Calculated properties

Crystal, Symmetry, System, Theory, Remark, Substitutional energy [eV]
As2Pd2Sr, P2/m, "Zn_{Pd}, 1-in-12 replacement", r2SCAN, -, 0.39
NbSSe, P-6m2, "Mo_{Nb} (next to 6 S), 1-in-8 replacement", PET-OMAD-S (machine-learned potential), doubtful: it includes the strain energy of another functional's geometry, 0.52
ScSbSe2Te, R3m, "Br substituting for Se (6-fold site), 1 in 14", PBE+D3(BJ), -, 0.43
BiNa3O4, P2/c, "Ag_{Na} (site 3 of 3), 1-in-12 replacement", PBEsol, -, 2.80
HfZr5N6, Pmmm, "P substituting for N (site 4 of 4), 1 in 12", AM05, doubtful: it includes the strain energy of another functional's geometry, 3.35
ordered Si0.5Ge0.25Sn0.25, P3m1, "Pb_{Sn}, 1-in-9 replacement", PBE, -, 0.77
zinc-blende GaSb, F-43m, "Pb substituting for Ga, 1 in 16", PET-OMat-S (machine-learned potential), -, 0.96
TaTi3Si4, Pmmm, "As substituting for Si (site 1 of 2), 1 in 16", SCAN, doubtful: it includes the strain energy of another functional's geometry, -0.15